First-principles data

With r2SCAN+rVV10, we obtain for AlN (wurtzite), Ca content 8.33% and Ge content 8.33% of cation sites (σ = 0, Al40Ca4Ge4N48 SQS (one configuration), lowest path found for P reversal of 48 f.u., no constraint on the path) (remark: not checked against measurements) an energy barrier for polarization reversal of 79.3 meV per formula unit.

With DFT-PBEsol, we obtain for wurtzite Al0.67Sc0.33N with 6.25% Mg on the cation sublattice compensated by V_N on 2.08% of N sites (zero stress, single Al29Sc16Mg3N47 SQS, homogeneous polarization switching via the nonpolar h-BN-like phase) (remark: not checked against measurements) an energy barrier for polarization reversal of 50.3 meV per formula unit and an energy offset of the reversed-polarization state from the starting state, without dopant migration of 16.9 meV per formula unit.

With DFT-r2SCAN, we obtain for GaN (wurtzite), Zn content 4.17% and Ti content 4.17% of cation sites (zero stress, single Ga44Zn2Ti2N48 SQS, homogeneous polarization switching via the nonpolar h-BN-like phase) (remark: not checked against measurements) an energy barrier for polarization reversal of 442.3 meV per formula unit, an energy offset of the reversed-polarization state from the starting state, without dopant migration of 0.8 meV per formula unit and a switched charge density along c divided by two (Ps) of 132.6 μC cm⁻².

Calculations on Pca2₁ Hf0.5Zr0.5O2 with In on 3.12% and Ta on 3.12% of the cation sites (σ = 0, Hf15Zr15InTaO64 SQS (one configuration), lowest path found for P reversal of 32 f.u., no constraint on the path) with DFT-r2SCAN (remark: not checked against measurements) yield an energy barrier for polarization reversal of 56.2 meV per formula unit.

With r2SCAN+rVV10, we obtain for polar orthorhombic (Pca21) Hf0.5Zr0.5O2 with Y on 6.25% of the cation sites and compensating vacancies on 1.56% of the O sites ((111) film at -3% biaxial strain, one quasi-random Hf15Zr15Y2O63 cell, uniform polarization reversal with the polar and spacer layers swapping roles) (remark: not checked against measurements) an energy barrier for polarization reversal of 36.6 meV per formula unit, an energy offset of the reversed-polarization state from the starting state, without dopant migration of 20.3 meV per formula unit, a switched charge density along c divided by two (Ps) of 53.4 μC cm⁻² and an out-of-plane component of the spontaneous polarization (Ps) of 32.2 μC cm⁻².

Calculations on wurtzite AlN with 25% In on the cation sublattice (zero stress, single Al36In12N48 SQS, homogeneous polarization switching via the nonpolar h-BN-like phase) with DFT (LDA) (remark: not checked against measurements) yield an energy barrier for polarization reversal of 306.1 meV per formula unit, an energy offset of the reversed-polarization state from the starting state, without dopant migration of 1.1 meV per formula unit and a switched charge density along c divided by two (Ps) of 129.6 μC cm⁻².

Calculations on polar orthorhombic (Pca21) HfO2 ((001) film at 0% biaxial strain, uniform polarization reversal with oxygen crossing the cation planes, through Pbcm) with RPA@r2SCAN on r2SCAN+rVV10 geometries (remark: not checked against measurements) yield an energy barrier for polarization reversal of 181.5 meV per formula unit.

Calculations on GaN (wurtzite), Ca content 16.7% and Zr content 16.7% of cation sites (σ = 0, Ga32Ca8Zr8N48 SQS (one configuration), lowest path found for P reversal of 48 f.u., no constraint on the path) with r2SCAN+rVV10 (remark: not checked against measurements) yield an energy barrier for polarization reversal of 65.5 meV per formula unit.